First-principles data

Calculations on a (001) film of SrMg2Ag (about 13 Å thick, with Cd for the outermost Mg) with PBEsol yield an average nearest-neighbor distance ⟨d<sub>NN</sub>⟩ of 2.916 angstrom, an out-of-plane distance between the outermost atoms of 11.11 angstrom and a nearest-neighbor distance between a substituted site and the rest of the film of 2.808 angstrom.

With PBEsol, we obtain for a thin film exposing the (001) face of TaNb<sub>2</sub> (~10 Å thick, outermost Nb replaced by V) an average nearest-neighbor distance ⟨d<sub>NN</sub>⟩ of 2.706 angstrom, an out-of-plane distance between the outermost atoms of 7.511 angstrom and a nearest-neighbor distance between a substituted site and the rest of the film of 2.639 angstrom.

With HSE06, we obtain for lead(II) zirconate (010) [P2<sub>1</sub>/c] (slab thickness = 11.1 Å) an average nearest-neighbor distance ⟨d<sub>NN</sub>⟩ of 2.062 angstrom, a distance between the top and bottom atomic planes of the slab of 10.18 angstrom and a shortest interatomic distance of 1.930 angstrom.

Calculations on a thin film exposing the (110) face of TiRuRhZn (~8 Å thick, outermost Rh replaced by Ir) with PBEsol yield an average nearest-neighbor distance ⟨d<sub>NN</sub>⟩ of 2.518 angstrom, an out-of-plane distance between the outermost atoms of 7.015 angstrom and a nearest-neighbor distance between a substituted site and the rest of the film of 2.525 angstrom.

Calculations on Ti<sub>3</sub>Ir (010) [Immm] (slab thickness = 4.4 Å) with r2SCAN yield an average nearest-neighbor distance ⟨d<sub>NN</sub>⟩ of 2.522 angstrom, a distance between the top and bottom atomic planes of the slab of 2.638 angstrom and a shortest interatomic distance of 2.446 angstrom.

Calculations on Cu<sub>7</sub>GaSi<sub>2</sub> (100) [I4/mmm] (slab thickness = 4.0 Å) with r2SCAN yield an average nearest-neighbor distance ⟨d<sub>NN</sub>⟩ of 2.349 angstrom, a distance between the top and bottom atomic planes of the slab of 6.355 angstrom and a shortest interatomic distance of 2.311 angstrom.

Calculations on a thin film exposing the (101) face of Mg<sub>5</sub>Y (~13 Å thick ({301} of the parent tetragonal lattice), outermost Mg replaced by Cd) with PBEsol yield an average nearest-neighbor distance ⟨d<sub>NN</sub>⟩ of 3.038 angstrom, an out-of-plane distance between the outermost atoms of 11.63 angstrom and a nearest-neighbor distance between a substituted site and the rest of the film of 2.880 angstrom.

Calculations on a (100) film of Fe10Si (about 10 Å thick, with Co for the outermost Fe) with PBEsol yield an average nearest-neighbor distance ⟨d<sub>NN</sub>⟩ of 2.367 angstrom, an out-of-plane distance between the outermost atoms of 9.275 angstrom and a nearest-neighbor distance between a substituted site and the rest of the film of 2.277 angstrom.

Calculations on Mg<sub>3</sub>Ir<sub>2</sub>RhIn<sub>3</sub> (10-10) [P-62m] (slab thickness = 6.6 Å) with r2SCAN yield an average nearest-neighbor distance ⟨d<sub>NN</sub>⟩ of 2.675 angstrom, a distance between the top and bottom atomic planes of the slab of 5.129 angstrom and a shortest interatomic distance of 2.646 angstrom.

Calculations on Rh<sub>2</sub>Ge (100) [Pnma] (slab thickness = 8.1 Å) with r2SCAN yield an average nearest-neighbor distance ⟨d<sub>NN</sub>⟩ of 2.476 angstrom, a distance between the top and bottom atomic planes of the slab of 7.386 angstrom and a shortest interatomic distance of 2.454 angstrom.

Calculations on an isolated sheet of As<sub>2</sub>SSe<sub>2</sub> [R-3m] (2-layer slab) with HSE06+D3 yield an average nearest-neighbor distance ⟨d<sub>NN</sub>⟩ of 2.601 angstrom, an out-of-plane distance between the outermost atoms of 15.45 angstrom and a mean interlayer spacing ⟨d⟩ of 9.270 angstrom.

Calculations on the (110) surface of La2YCu3O6 [C2/m] (10.8 Å film) with PBEsol yield an average nearest-neighbor distance ⟨d<sub>NN</sub>⟩ of 1.909 angstrom, a distance between the top and bottom atomic planes of the slab of 9.774 angstrom and a shortest interatomic distance of 1.780 angstrom.

With r2SCAN, we obtain for B19 WIr (110) [Pmma] (slab thickness = 10.5 Å) an average nearest-neighbor distance ⟨d<sub>NN</sub>⟩ of 2.621 angstrom, a distance between the top and bottom atomic planes of the slab of 9.151 angstrom and a shortest interatomic distance of 2.543 angstrom.

With r2SCAN, we obtain for Ca<sub>6</sub>ZnAl (100) [I4/mmm] (slab thickness = 10.5 Å) an average nearest-neighbor distance ⟨d<sub>NN</sub>⟩ of 3.283 angstrom, a distance between the top and bottom atomic planes of the slab of 8.079 angstrom and a shortest interatomic distance of 3.063 angstrom.

Calculations on MnCo<sub>5</sub>Ga<sub>4</sub> (110) [P4/mmm] (slab thickness = 4.0 Å) with PBEsol yield an average nearest-neighbor distance ⟨d<sub>NN</sub>⟩ of 2.438 angstrom, a distance between the top and bottom atomic planes of the slab of 2.665 angstrom and a shortest interatomic distance of 2.366 angstrom.

With HSE06, we obtain for KBiTe<sub>2</sub> (11-20) [R-3m] (slab thickness = 9.0 Å) an average nearest-neighbor distance ⟨d<sub>NN</sub>⟩ of 3.057 angstrom, a distance between the top and bottom atomic planes of the slab of 7.214 angstrom and a shortest interatomic distance of 2.881 angstrom.